Simulation summary

| Formula | Symmetry | System | Method | Remark | Mean electron mass [electron masses] |
|---|---|---|---|---|---|
| Al2S2Se | C2/m | two-dimensional (2D) nanosheet, 2-layer | HISS | doubtful | 0.74 |
| Li2RbF3 | Immm | - | r²SCAN | - | 0.57 |
| WSSe | Pnnm | two-dimensional (2D) nanosheet, 1-layer slab | rev-vdW-DF2 | doubtful | 0.33 |
| VTaCuO6 | P1 | - | r²SCAN | not the ground state | 2.45 |
| AgCuSc2Ba2Se6 | Pm | - | GGA-PBEsol | - | 0.49 |
| AsP5 | Cm | two-dimensional (2D) nanosheet, 1-layer slab | r2SCAN+rVV10 | - | 0.20 |
| Zn3SSeTe | Imm2 | - | rSCAN | - | 0.14 |
| zinc metastannate | C2 | - | PBEsol+D3 | - | 0.25 |
| AuCs5As2 | R-3m | - | GGA-PBEsol | - | 0.45 |
| KRbC2 | Pnma | - | r2SCAN+D3(BJ)-ATM | - | 1.17 |
| PbGe2Br6 | C2/m | two-dimensional (2D) nanosheet, 2-layer | LDA | - | 0.29 |
| SnMgNa2Se4 | I-4 | - | HISS | - | 0.29 |
| ScIn2AlN4 | Pm | - | LDA | - | 0.24 |
| CuAg3Zn2Si2S8 | P1 | - | r²SCAN | - | 0.23 |
| Cd4As5P3 | P1 | - | GGA-PBEsol | doubtful | 0.53 |
| InLi2RbCl6 | R-3 | - | r2SCAN+rVV10 | - | 0.83 |
| Sn3SiO8 | Immm | - | LDA | - | 0.23 |
| AlGeP | P3m1 | - | SCAN | - | 0.35 |
| HfZr3Se8 | R-3m | - | HISS+SOC | - | 0.41 |
| Y2MgBaO5 | Immm | - | mBEEF | - | 0.76 |
| RbNa2TaSe4 | I-42m | - | BEEF-vdW | - | 0.98 |
| In2CrAlO6 | R3 | - | r²SCAN | - | 0.34 |
| ZnMgSi2P4 | I-4 | - | GGA-PBEsol | - | 0.33 |
| InMgSiN3 | Cc | - | r²SCAN | - | 0.30 |
| Cr2Ta2O11 | R-3m | two-dimensional (2D) nanosheet, 1-layer slab | rVV10 | - | 0.81 |
| NaAg3ZrSeS3 | R3m | - | GGA-PBEsol | - | 0.29 |
| SnS2 | R-3m | - | rVV10 | - | 0.42 |
| CsRbMn2Br6 | P-6m2 | - | HISS | not the ground state | 1.11 |
| CaMgZn2Se4 | Amm2 | - | LDA | - | 0.16 |
| Pt2SSe2Te | P21 | - | r2SCAN+rVV10 | - | 0.62 |
| CoZnTe2O6 | P21/c | - | rev-vdW-DF2 | - | 4.01 |
| Hg2MgTe3 | Cmc21 | - | HSE | - | 0.09 |